{"formula": "RuCl(CO)₃ → Ru(CO)₃ + Cl (gas phase)", "xc": "PBE0-D3(BJ)//ωB97X-D3(BJ)", "remark": "not checked against measurements", "bond dissociation energy at 0 K [eV]": 3.51}
{"formula": "isolated neutral Cd–Lu atom pair", "case": "lowest state found, referenced to the free atoms", "xc": "scalar-relativistic Hartree-Fock", "remark": "not checked against measurements", "interaction energy (1.5 Å apart) [eV]": 33.26, "interaction energy (1.6 Å apart) [eV]": 23.28, "interaction energy (1.8 Å apart) [eV]": 11.95, "interaction energy (2 Å apart) [eV]": 6.437, "interaction energy (2.2 Å apart) [eV]": 3.598, "interaction energy (2.4 Å apart) [eV]": 1.876}
{"formula": "[Zn(C₂H₆O₇P₂)(H₂O)₄] (solvent: water)", "case": "octahedral, singlet, ligand bound by 2 phosphoryl O, protonated at alcohol O and phosphoryl O ×2; ligand, in any protonation state: 1-hydroxyethane-1,1-diphosphonate", "xc": "B3LYP-D4/C-PCM with no outer waters", "highest harmonic wavenumber [cm-1]": 3828}
{"formula": "gas-phase dissociation Al(tBu) → Al + tBu", "xc": "PBE0-D3(BJ)//ωB97X-D3(BJ)", "remark": "not checked against measurements", "bond dissociation energy at 0 K [eV]": 2.29}
{"formula": "amorphous SiC:H dielectric whose H atomic fraction is 42% (represented by Si₄₀C₄₄H₆₀)", "case": "one Cl2 molecule, lowest-energy site in one cell, centered 2.26 Å from the nearest atom of the pristine glass, shortest contact Cl–H 2.22 Å", "xc": "PBE0-D3(BJ) on r2SCAN+rVV10 geometries", "remark": "not checked against measurements; the glass is a bond-switching model; for the intact gas, which may also react with the glass", "solution energy (from the free gas, negative if bound) [eV]": 0.47}
{"formula": "beta1-Mg₃In", "case": "r2SCAN-optimized geometry", "xc": "r²SCAN", "product ρλ of resistivity and mean free path (constant mean free path, along a) [×10⁻¹⁶ Ω m²]": 13.0, "product ρλ of resistivity and mean free path (constant mean free path, along c) [×10⁻¹⁶ Ω m²]": 12.6, "product ρλ of resistivity and mean free path (constant mean free path, from the conductivity's mean over directions) [×10⁻¹⁶ Ω m²]": 12.8}
{"formula": "RhPb₂", "sg": "I4/mcm", "case": "r2SCAN-optimized geometry", "xc": "r²SCAN", "product ρλ of resistivity and mean free path (constant mean free path, along a) [×10⁻¹⁶ Ω m²]": 14.1, "product ρλ of resistivity and mean free path (constant mean free path, along c) [×10⁻¹⁶ Ω m²]": 20.2, "product ρλ of resistivity and mean free path (constant mean free path, from the conductivity's mean over directions) [×10⁻¹⁶ Ω m²]": 15.7}
{"formula": "gas-phase dissociative electron attachment e⁻ + AuMe(CO) → AuMe⁻ + CO", "xc": "B2GP-PLYP-D3(BJ)//ωB97X-D3(BJ)", "remark": "not checked against measurements", "thermochemical threshold energy at 0 K [eV]": 0.94}
{"formula": "NiSi", "sg": "Pnma", "case": "V_Ni–B complex, B with 4 Si and 1 Ni neighbors", "xc": "r2SCAN+rVV10 on rescaled r2SCAN geometries", "remark": "not checked against measurements", "binding energy of interstitial B to the vacancy (positive if they attract, without zero-point energy) [eV]": 1.18, "binding energy of interstitial B to the vacancy (positive if they attract, with zero-point energy from r2SCAN) [eV]": 1.17}
{"formula": "Ru", "sg": "P6₃/mmc", "case": "C adatom on the (0001) surface, close-packed A step (square-faceted riser), non-reconstructed (011̄9) vicinal with terraces of mean width 10.5 Å bounded alternately by A and B steps, C midway between steps at an fcc hollow site with 3 terrace Ru neighbors, line density 1 C per 8.1 Å of step", "xc": "GGA-PBEsol", "height above the unrelaxed terrace [Å]": 1.03, "shortest C-Ru distance [Å]": 1.92}
{"formula": "amorphous indium gallium oxide with an atomic In:Ga ratio of 3:1", "case": "O atom (bonded to 2 In and 1 Ga at 1.90 to 2.17 Å), defect-free, melt-quenched sample 4", "xc": "LAK on r2SCAN geometries", "remark": "such values missed their lab check; a learned potential made the glass", "quadrupole coupling C_Q of ¹⁷O [MHz]": 5.79}
{"formula": "alpha-cristobalite SiO₂ (101) surface carrying 4.9 × 10¹⁴ single silanols/cm²", "case": "band of the symmetric C-H stretch of CH2 bonded to C and Si (one mode per cell) at the reacting site after the step O-H* + Si(nPr)Cl3 → O-Si(nPr)Cl2* + HCl, in-plane cell area of 1.6 nm²", "xc": "r2SCAN+rVV10", "remark": "the product may have lower forms", "mean length of the stretching bonds [Å]": 1.098, "Cartesian force constant between the bond's two atoms (along the bond) [eV/Å²]": 28.9}
{"formula": "isolated neutral Mg–Te atom pair", "case": "lowest electronic state found, head-on collision, vs. center-of-mass energy", "xc": "scalar-relativistic LDA", "remark": "not checked against measurements", "distance of closest approach (at 1 eV) [Å]": 1.881, "distance of closest approach (at 3 eV) [Å]": 1.779, "distance of closest approach (at 10 eV) [Å]": 1.571, "distance of closest approach (at 30 eV) [Å]": 1.303, "distance of closest approach (at 100 eV) [Å]": 1.008, "distance of closest approach (at 300 eV) [Å]": 0.774}
{"formula": "a-HfO₂ (6.7 OH/nm²)", "case": "reaction [C6H6N]* + MoO2Cl2 → Cl* + [C6H6N]MoO2Cl at a full inhibitor layer of aniline (bound by aniline + OH* → C6H6N* + H2O; 4.2 per nm²), less one molecule per cell,, A = 1.19 nm² per cell", "xc": "r2SCAN+rVV10", "remark": "not checked against measurements; from a constrained structure, not a true saddle; one patch of a glass that a learned potential made; the constraint may raise the top", "transition-state energy (relative to the separated reactants) [eV]": -0.05, "activation barrier (from the adsorbed state) [eV]": 1.24}
{"formula": "reaction MoH₂F₃(g) + e⁻ → MoHF₃⁺(g) + H⁻(g) + e⁻", "xc": "B2GP-PLYP-D3(BJ)//ωB97X-D3(BJ)", "remark": "not checked against measurements", "thermochemical threshold energy at 0 K [eV]": 10.65}
{"formula": "amorphous oxide with a metal composition of In:Ga:Zn = 4:2:3", "case": "In atom (bonded to 5 O at 2.02 to 2.23 Å), defect-free, melt-quenched sample 5", "xc": "r²SCAN", "remark": "such values missed their lab check, which had only other elements; a learned potential made the glass", "quadrupole coupling C_Q of ¹¹⁵In [MHz]": -239, "field-gradient asymmetry η": 0.82}